Calculated properties

Compound	Symmetry	System	Functional	Result
211 MAX phase Nb2AlC	-	-	revPBE	density of states within about 0.2 eV of the Fermi level 0.395 states/eV per atom
rock salt calcium oxide	Fm-3m	+1.6% axial strain in the [111] direction	PBE	hole mass (harmonic mean over directions) 0.873 m_e; energy relative to the unstrained cell 1.994 meV/atom; uniaxial stress, positive in tension 2.961 GPa